Calculated properties

Task: estimate the r2SCAN result for Mn₃Al₈CdSi (space group Cm, #8) (middle one of the dopant pairs) (remark: doubtful: the cells may be in different spin or electronic states, so their differences needn't come from the stated change).
Answer: pair binding energy (negative = bound) -1.409 eV

Task: estimate the r2SCAN+SOC result for a Ta_Zr center (site 1 of 3) in Zr₅Ga₂C₃ (space group C2/m, #12) (site fraction 1/15).
Answer: DOS within ~0.4 eV of EF 0.293 states/eV per atom

Q: What does HSE06 give for BaCa₃Sr₄Cd₈ (space group R3m, #160)?
A: The calculated bandgap energy is 0.00 eV.

Q: What does WC give for a neutral Vac_Ga center (next to 3 N and 1 P) in Ga₂Al₃N₂P₃ (space group P1, #1) (30-site supercell) (remark: doubtful: the moment doesn't fit the electron count, so bands are partly filled on this k-mesh)?
A: The calculated largest gap near EF is 0.392 eV and the calculated E_LUMO − E_HOMO is 0.000 eV.

Task: estimate the PBEsol+DMFT result for the FeCo₂Ni₄ (112̄0) surface (space group R3m, #160) (3.7 Å thin film).
Answer: largest lasting magnetic moment of any d shell in the paramagnetic regime 2.712 μ_B and largest unscreened (instantaneous) d-shell local moment 2.875 μ_B

Task: estimate the LDA result for the SnGeSSe (100) surface (space group Pmmn, #59) (4.0 Å thin film) (remark: doubtful: it includes the strain energy of another functional's geometry).
Answer: surface energy 0.39 J m⁻²

Task: estimate the PBEsol result for a neutral Vac_Ca center in CaPdPtGe₂ (space group I4̄m2, #119) (25-site supercell).
Answer: mean radial shift ⟨Δr⟩ of the defect's first neighbours (negative if inward) 0.001 Å and maximum displacement of a host atom from its unrelaxed position 0.064 Å

Q: What does HSE06 give for the (110) surface of Pb3Sn2S3Se2 (space group I4mm) (11.8 Å film)?
A: The calculated minimum direct band gap is 1.690 eV.